Computed values

According to GW (G0W0@r²SCAN), InNbO<sub>3</sub> (space group R-3) has a calculated lowest direct band-gap energy E<sub>dir</sub> of 2.304 eV. At the HSE06 level, the (001) YCo<sub>4</sub>Sn<sub>6</sub> surface (space group I-42m) (13.9 Å film) shows a density of states within about 0.2 eV of the Fermi energy of 0.423 states/eV per atom. At the PBEsol level, Y<sub>4</sub>N<sub>2</sub>BrCl<sub>5</sub> (space group Cm) shows an E<sub>form</sub> of -2.21 eV per atom. At the PBEsol level, the (100) RhPdAs surface (space group P4/nmm) (7.7 Å film) shows a surface energy of 1.46 J/m^2. According to HISS, the (11-20) Ba<sub>2</sub>Zn<sub>2</sub>SiSn surface (space group P-6m2) (4.5 Å film) (remark: doubtful: it includes the strain energy of another functional's geometry) has a surface energy of 0.65 J/m^2. According to PBEsol, a neutral vacant Se site (site 3 of 5) in Cd<sub>5</sub>HgSe<sub>5</sub>Te (space group Cm) (36-atom cell, from the pure elements) has a ΔE<sub>f</sub> of 2.04 eV. At the PBEsol level, a neutral vacant F site in Cs<sub>2</sub>NaTiF<sub>6</sub> (space group Fm-3m) (30-atom cell) shows a maximum atomic displacement in the host lattice of 0.105 Å. At the HSE06 level, the (11-20) Ni<sub>3</sub>Fe surface (space group R-3m) (3.7 Å film) (remark: doubtful: the run may have ended in a false, metastable or unconverged electronic or spin state) shows a density of states within about 0.2 eV of the Fermi energy of 0.180 states/eV per atom, a spin polarisation near the Fermi level of 34.44 % and a highest spin moment of any atom of 3.301 μB. According to r2SCAN, a Sr dopant on an Y site (18-fold site) in Y<sub>2</sub>Pd<sub>5</sub>Cu<sub>5</sub> (space group Pmmm) (1 in 4) has a lattice constant a of 4.305 Å, a cell length b of 5.050 Å, a c of 8.983 Å, a mean distance between the dopant and its 18 nearest neighbours of 3.275 Å and a per-atom volume change ΔV/V<sub>0</sub> of 1.444 %. According to r2SCAN, a neutral Se vacancy (site 2 of 3) in Ca4MgSe5 (space group R-3m) (40-atom cell) has a calculated largest energy gap near the Fermi level of 1.725 eV and a calculated E<sub>gap</sub> (HOMO-LUMO) of 0.554 eV. At the PBEsol level, a (001) thin film of BaNiSi (about 8 Å thick (on the ordered crystal's own axes), with Ge for the outermost Si) shows a calculated energy band gap of 0.00 eV. According to LDA, a two-dimensional structure of Sn<sub>2</sub>PtS<sub>6</sub> (space group C2/m) (2 layers) has a VBM depth below vacuum of 6.50 eV. At the vdW-DF-C09 level, N substituting for O (next to 3 Ge) in TiGeO4 (space group Pmmm) (12.5% N) shows a cell spin magnetic moment of 1 μB and a highest spin moment of any atom of 0.829 μB. At the r2SCAN level, the (110) surface of Cs5HF4 (space group I4/m) (13.4 Å film) shows a surface energy of 0.23 J/m^2. At the PBEsol level, monoclinic ordered In₀.₁₂₅Ga₀.₁₂₅Al₀.₇₅Sb (space group Cm) shows a mean In–neighbor distance (4 nearest neighbors) of 2.780 Å and a mean Ga–neighbor distance (4 nearest neighbors) of 2.650 Å. At the HSE06 level, a Ge dopant on a C site in Ti<sub>2</sub>C (space group I4<sub>1</sub>/amd) (1 in 8) shows a density of states within about 0.4 eV of the Fermi energy of 0.365 states/eV per atom. At the HSE06 level, a neutral vacant Ni site (next to 8 Al, 2 Co and 4 Rh) in Rh<sub>3</sub>CoNi<sub>3</sub>Al<sub>7</sub> (space group P1) (28-atom cell) shows a density of states within about 0.4 eV of the Fermi energy of 0.316 states/eV per atom. According to HSEsol, a two-dimensional structure of HgGaTeI (space group P3m1) (3 layers) (remark: doubtful) has a VBM depth below vacuum of 4.84 eV. At the HSE06 level, a Mo dopant on a Nb site in Ta<sub>2</sub>NbCN<sub>2</sub> (space group P3m1) (1 in 4) shows a density of states within about 0.4 eV of the Fermi energy of 0.307 states/eV per atom. At the r2SCAN level, an Ag dopant on a Pd site in KNaPdSe<sub>2</sub> (space group Cmc2<sub>1</sub>) (1 in 6) shows a lattice constant a of 3.805 Å, a cell length b of 11.48 Å, a c of 11.61 Å, a mean distance between the dopant and its 4 nearest neighbours of 2.623 Å and a per-atom volume change ΔV/V<sub>0</sub> of 1.112 %. At the PBEsol level, La<sub>4</sub>Y<sub>6</sub>PdPt<sub>3</sub> (space group P1) shows a density of states within about 0.4 eV of the Fermi energy of 1.135 states/eV per atom and an enthalpy of mixing ΔH<sub>mix</sub> from the C2/m end members La<sub>2</sub>Y<sub>3</sub>Pt<sub>2</sub> and La<sub>2</sub>Y<sub>3</sub>Pd<sub>2</sub> of -0.374 meV/atom. At the PBEsol level, a neutral vacant Y site in Ca<sub>5</sub>Y<sub>3</sub>S<sub>8</sub> (space group R-3m) (32-atom cell) shows a density of states within about 0.4 eV of the Fermi energy of 0.196 states/eV per atom. At the PBEsol level, PuBi (space group Fm-3m) (remark: not the ground state) shows a net spin moment of 2.53 μ_B/atom. At the HSE06 level, YZrAs (space group P4/nmm) shows a density of states within about 0.4 eV of the Fermi energy of 0.610 states/eV per atom.